Formula, Symmetry, Case, Method, Remark, Result
TaWMo2, "P2/m, #10", "(001) biaxial strain, ε = -1%", DFT (PBE), -, volume 16.2 Å³ per atom
Ti4In2NO, "P-3m1, #164", -, MACE-MPA-0 (machine-learned potential), -, volume 14.5 Å³ per atom
Ta3SbO10, "Amm2, #38", -, DFT-LDA, doubtful, mean electron mass 1.15 electron masses
NaH2OCl, Cmcm, at 1.5 GPa, HSE06@PBE, -, computed band gap 6.82 eV
MnSe2, Pa-3, -, PET-OMat-S (machine-learned potential), -, volume 16.4 Å³ per atom
rutile TiO2, "P4_2/mnm, #136", "(001) biaxial strain, ε = +0.75%", SevenNet-l3i5 (machine-learned potential), -, "energy relative to the unstrained cell 1.181 meV/atom; mean in-plane stress, positive in tension 2.334 GPa"
ordered Ge0.5Si0.5O2, "Cmmm, #65", uniaxially strained by +2% along [100], DFT (PBE), -, "energy relative to the unstrained cell 4.424 meV/atom; uniaxial stress, positive in tension 8.082 GPa"
TaNbCo3Ga, "P-6m2, #187", uniaxially strained by -2.4% along [0001], DFT (PBE), -, mean transverse strain 0.767 %
ordered Pd2Ge0.5Si0.5, "P-6, #174", "(0001) biaxial strain, ε_∥ = -1.5%, ε_⊥ = 0", DFT (PBEsol), -, mean distance to the nearest neighbour 2.457 Å; shortest distance from Si to its first shell of neighbours 2.405 Å; longest distance from Si to its first shell of neighbours 2.554 Å
ordered Ba0.5Ca0.5ZrO3, "I-42m, #121", -, r2SCANh, -, computed smallest direct gap 5.155 eV
AuIn4, "C2/m, #12", -, DFT (PBEsol), -, lattice constant a 6.177 Å; lattice constant b 3.567 Å; lattice constant c 11.11 Å; density 9.045 g/cm³; mean distance to the nearest neighbour 2.931 Å; β of the conventional cell 100.2 °
Pb2BiVO6, "P4/mmm, #123", pressurized to 6 GPa, r2SCAN meta-GGA, not the ground state; doubtful, density of states at the Fermi level 0.111 states/eV per atom